DFT results

With DFT (PBEsol), we obtain for spinel CdGa2O4 (Fd-3m) a mean atomic volume of 12 Å³ per atom.

Calculations on As_Se in rhombohedral PbCdSeTe (R3m, no. 160) (1 in 7) with DFT (PBEsol) yield a lattice constant a of 4.264 Å, a lattice constant c of 20.73 Å, a doped-site bond distance d_avg, averaged over the 6 nearest neighbours of 2.883 Å and a relative change in volume per atom of -0.787 %.

Calculations on the (010) surface of Nb2GeS (Imm2) (6.9 Å film) with optB86b-vdW (remark: doubtful: it includes the strain energy of another functional's geometry) yield a surface energy σ of 2.5 J m-2.

With r2SCAN meta-GGA, we obtain for HfSi2GeO8 (P-1) a calculated energy band gap of 3.5 eV.

Calculations on trigonal Ti3CN2(10-10) surface (P-3m1, no. 164) (7.8 Å film) with DFT (PBEsol) yield a mean distance to the closest neighbouring atom of 1.971 Å, a z_max − z_min of the slab's atomic positions of 6.542 Å and a shortest interatomic distance of 1.884 Å.

Calculations on WB4 (Immm) (under +1.5% of biaxial strain in the (001) plane) with DFT (PBEsol) yield a density of electronic states g(E) within roughly 0.4 eV on either side of the Fermi level of 0.104 states/eV per atom.

With r2SCAN meta-GGA, we obtain for rhombohedral WTiC2 (R-3m, no. 166) a density of electronic states g(E) within roughly 0.2 eV on either side of the Fermi level of 0.286 states/eV per atom and an average band velocity magnitude at EF of 6.399 10⁵ m/s.

As measured, MgO (Fm-3m) has a mean surface energy of 1 J/m² (298 K, in vacuum or inert gas). With PBEsol+D3(BJ), we obtain for the (110) surface of MgO (Fm-3m) (10.5 Å film) a surface energy σ of 3.1 J m-2.

Calculations on Pt2Mo-type VNi2(100) surface (Immm, no. 71) (5.1 Å film) with DFT-LDA (remark: doubtful: it includes the strain energy of another functional's geometry) yield a surface energy σ of 3.2 J m-2.

With r2SCAN meta-GGA, we obtain for rhombohedral Nb2CN (R-3m, no. 166) a density of electronic states g(E) within roughly 0.4 eV on either side of the Fermi level of 0.300 states/eV per atom.

With PET-OMAD-S (machine-learned potential), we obtain for δ-titanium nitride(001) surface (6.3 Å film) a surface energy σ of 1.4 J m-2.

With SevenNet-0 (machine-learned potential), we obtain for neutral V_O (4-fold site) in hexagonal lanthanum oxide (30-atom cell, O-rich) a formation energy E_f of 6.1 eV.

Calculations on N_B in rhombohedral Sc3BIn (R-3m, no. 166) (1 in 7) with MACE-MPA-0 (machine-learned potential) yield a substitutional energy of -3.6 eV.

Calculations on Al substituting for Si (next to 6 Co, 1 Ru and 6 Si) in RuCo3Si4 (R3) (6.25% Al) with DFT (PBEsol) yield a lattice constant a of 6.317 Å, a lattice constant c of 7.845 Å, a doped-site bond distance d_avg, averaged over the 13 nearest neighbours of 2.605 Å and a relative change in volume per atom of 0.546 %.

With DFT (PBE), we obtain for O_N (next to 1 Ge and 2 Si) in tetragonal GeSi5N8 (I-4, no. 82) (1 in 16) a substitutional energy of -0.3 eV.

Calculations on Ge_As (site 1 of 2) in hexagonal Pd2As (P-62m, no. 189) (11.1% Ge) with r2SCAN meta-GGA yield a density of electronic states g(E) within roughly 0.4 eV on either side of the Fermi level of 0.475 states/eV per atom.